Simulation summary

Crystal & Symmetry & Theory & Formation energy [eV per atom] \\
\hline
K2Ti2O5 & C2/m & GGA-PBEsol & -2.71 \\